{"compound": "Ga2AlAs3", "space_group": "I-4m2, #119", "method": "PET-OMAD-S (machine-learned potential)", "formation energy [eV per atom]": -0.35}
{"compound": "AlB2-type chromium diboride", "method": "DFT-PBE", "net spin moment [μB/atom]": 0.40}
{"compound": "CoPd3Ge2Si2", "space_group": "Pm, #6", "method": "PET-OMat-S (machine-learned potential)", "remark": "without LO-TO splitting", "maximum zone-center phonon frequency (no LO-TO splitting) [cm^-1]": 368}
{"compound": "GeSc3SbSe7", "space_group": "P3m1, #156", "method": "HSEsol", "computed electronic band gap [eV]": 0.92}
{"compound": "HfGe2Si3N8", "space_group": "C2, #5", "method": "DFT-r2SCAN", "lattice constant a [angstrom]": 9.549, "lattice parameter b [angstrom]": 6.637, "lattice parameter c [angstrom]": 6.538, "theoretical density [g/cm³]": 5.660, "average distance from each atom to its closest neighbor [angstrom]": 1.765, "β (conventional cell) [degrees]": 132.6}
{"compound": "ZrPI", "system": "ultrathin sheet, both in-plane lattice constants changed by +3%", "method": "DFT-r2SCAN", "remark": "without LO-TO splitting", "maximum zone-center phonon frequency (no LO-TO splitting) [cm^-1]": 288}
{"compound": "Hf2Ta3C5", "space_group": "C2/m, #12", "method": "PET-MAD-S 1.6 (machine-learned potential)", "K0 [GPa]": 242}
{"compound": "TlBiSSe", "space_group": "C2/m", "method": "DFT (LDA)", "remark": "doubtful: it includes the strain energy of another functional's geometry", "formation energy [eV per atom]": -0.40}
{"compound": "Mn6AlGaC2", "space_group": "Fm-3m", "system": "-0.8% uniaxial strain along [111]", "method": "DFT-PBE", "net spin moment [μB/atom]": 0.78}
{"compound": "Pd4Al3Pb", "space_group": "R3, #146", "method": "DFT-PBE", "computed electronic band gap [eV]": 0.00}
{"compound": "RuCo3Si8", "space_group": "R-3m, #166", "method": "PET-OMat-S (machine-learned potential)", "shear modulus (VRH average) [GPa]": 60.29, "VRH Young's modulus [GPa]": 160.5, "elastic tensor component C11 [GPa]": 230.4, "elastic tensor component C12 [GPa]": 109.1, "elastic tensor component C13 [GPa]": 125.7, "elastic tensor component C33 [GPa]": 249.0}
{"compound": "Sr2HfGeO6", "space_group": "Fm-3m, #225", "method": "DFT (LDA)", "remark": "doubtful", "reciprocal of the direction-averaged inverse hole effective mass [m₀]": 1.157}